Computed values

| crystal | symmetry | case | method | theoretical band gap [eV] | experiment |
|---|---|---|---|---|---|
| Al₂MnTe₄ | I-42m | - | DFT-r2SCAN | 1.38 | - |
| AlKS₂ | I-4m2 | - | B3PW91 | 4.11 | - |
| Al₂InBP₄ | R3m | - | TPSSh | 0.96 | - |
| Y₂Se₃ | P-3m1 | - | evGW@r²SCAN | 2.38 | - |
| ZnRbSb | P6₃/mmc | - | M06-SX | 1.08 | - |
| Si | C2/m | at 0.5 GPa | DFT (LDA) | 0.16 | Si (phase not stated) at ambient pressure: band gap 1.12 eV (near room temperature) |
| CdZn₂Mg₂S₅ | Cm | - | M08-SO | 4.90 | - |
| InTlNa₂Br₄ | P2/m | - | GW (G₀W₀@r²SCAN) | 4.06 | - |
| Ga₂HgSe₂ | C2/m | - | DFT (LDA) | 0.87 | - |
| CrAlO₂Cl₂ | Pmm2 | - | DD-RSH-CAM | 6.32 | - |
| HfTiMoPd | F-43m | - | DFT-HSE06 | 0.00 | - |
| Sn₂Ta₂S₇Se | P3m1 | +1.5% strain along the [11-20] axis, no transverse cell relaxation | MVS | 0.00 | - |